free pair of neutral magnesium and ruthenium atoms, lowest electronic state found, relative to the separated-atom limit | scalar-relativistic ωB97M-V (remark: not checked against measurements) | interatomic potential at 1.1 Å 57.97 eV | interatomic potential at 1.2 Å 37.10 eV | interatomic potential at 1.3 Å 24.16 eV | interatomic potential at 1.4 Å 15.94 eV | interatomic potential at 1.5 Å 10.23 eV | interatomic potential at 1.6 Å 6.499 eV
4H-SiC (P63mc), C on Si's site next to interstitial C, 4H polytype, charge +1, Cs symmetry, local vibrational mode: the 2nd highest of 7 | r²SCAN | modal KE fraction on the other defect C 0.56 | fraction of the mode's kinetic energy on one C atom 1.48 Å from the defect C (larger fraction of 2 such atoms) 0.22 | mode KE fraction on a C neighbor at 1.48 Å from the defect C (lower value of 2 such neighbors) 0.17 | polar angle θ of the displacement relative to c (other C of the two in the defect) 30 °
slab model of the tetragonal HfO2 (110) surface (P42/nmc, free-standing, 2 cation layers), orientation given for a 3.6 × 3.6 × 5.2 Å bulk cell, each surface carrying 2 adsorbed H2O per 26 Å² | r2SCAN+rVV10 (remark: not checked against measurements) | surface relaxation of the metal-layer spacing d_1,2 compared with the bulk crystal (first layer outermost, mean of both surfaces) 0.8 %
gaseous GeH2(NHMe2)⁺, doublet, cation of: (dimethylamine)dihydridogermanium | ωB97X-D3(BJ) | Ge–H distance (center to ligand) 1.537 Å | germanium–nitrogen distance 1.993 Å | θ(H–Ge–H) 117 ° | smallest ∠(H–Ge–N) 101 ° | ∠(H–Ge–N)_max 102 °